Calculations on ordered Rb0.5K1.5CdH4 in P-3m1, #164 with r2SCAN meta-GGA yield a nearest neighbours (Cd–H) of 1.79 Å, a nearest neighbours (K–H) of 2.46 Å and a nearest neighbours (Rb–H) of 2.75 Å.

Calculations on Mg2FeIrGe2 in Ibam with r2SCAN meta-GGA yield a nearest neighbours (Fe–Ge) of 2.47 Å, a nearest neighbours (Ir–Ge) of 2.55 Å and a nearest neighbours (Mg–Ge) of 2.74 Å.

Calculations on HgCd4Se5 in P3m1 with r²SCAN+rVV10 yield a nearest neighbours (Cd–Se) of 2.64 Å and a nearest neighbours (Hg–Se) of 2.66 Å.

Calculations on FeY6As2 in Pmc21, #26 with r2SCAN meta-GGA yield a nearest neighbours (Y–Fe) of 2.82 Å and a nearest neighbours (Y–As) of 3.03 Å.

Calculations on CrGaF5 in Immm, #71 with r²SCAN+U yield a nearest neighbours (Ga–F) of 1.87 Å and a nearest neighbours (Cr–F) of 1.94 Å.

Calculations on ZnSrSi in P-6m2, #187 with r2SCAN meta-GGA yield a nearest neighbours (Zn–Si) of 2.44 Å and a nearest neighbours (Sr–Zn) of 3.37 Å.

With r2SCAN meta-GGA, we obtain for Al5Cu5Sr2 in Amm2, #38 a nearest neighbours (Cu–Al) of 2.46 Å and a nearest neighbours (Sr–Cu) of 3.20 Å.

With r2SCAN meta-GGA, we obtain for In3AuY2 in Pmm2, #25 a nearest neighbours (Au–In) of 2.73 Å, a nearest neighbours (In–In) of 2.82 Å, a nearest neighbours (Y–In) of 3.21 Å and a nearest neighbours (Y–Au) of 3.22 Å.